Computed values

compound; space group; method; result
Bi1 S4 Y6; Cmcm; r²SCAN+rVV10; "Wulff shape elongation 1.12; flatness of the equilibrium crystal shape 1.056; fraction of the Wulff shape covered by the predominant {hkl} family 47 %; area-weighted mean surface energy from the Wulff construction 0.99 J m-2; nanoparticle formation energy (size 5 nm) -1.692 eV/atom; sphericity Ψ of the equilibrium particle shape 0.89"
As1 Nd5 Se5; C2/m; r²SCAN; "Wulff shape elongation 1.02; flatness of the equilibrium crystal shape 1.083; fraction of the Wulff shape covered by the predominant {hkl} family 35 %; area-weighted mean surface energy from the Wulff construction 0.55 J m-2; nanoparticle formation energy (size 5 nm) -1.980 eV/atom; sphericity Ψ of the equilibrium particle shape 0.82"
perovskite CaRhO₃; Pnma; r²SCAN; "Wulff shape elongation 1.01; flatness of the equilibrium crystal shape 1.01; area-weighted mean surface energy from the Wulff construction 1.449 J m-2; nanoparticle formation energy (size 5 nm) -1.766 eV/atom; sphericity Ψ of the equilibrium particle shape 0.96"
Ba4 Ga1 O1; P2₁/m; r²SCAN; "Wulff shape elongation 1.02; flatness of the equilibrium crystal shape 1.06; fraction of the Wulff shape covered by the predominant {hkl} family 17 %; area-weighted mean surface energy from the Wulff construction 0.353 J m-2; nanoparticle formation energy (size 5 nm) -0.943 eV/atom; sphericity Ψ of the equilibrium particle shape 0.94"